Formula & Symmetry & Case & Functional & Result \\
\hline
AuAl & Pnma & (001) surface, 6.3 Å film & DFT-LDA & N(E) within ~0.2 eV of E$_F$ 0.345 states/eV per atom \\
Cs2 O1 & Pnnm & point defect $\mathrm{Cl_{O}}$, 1 of 8 replaced & GGA-PBEsol & a-axis length 7.210 Å; cell length b 7.038 Å; lattice parameter c 4.252 Å; average distance from the dopant site to its 4 nearest neighbors 3.263 Å; change in average atomic volume 13.92 % \\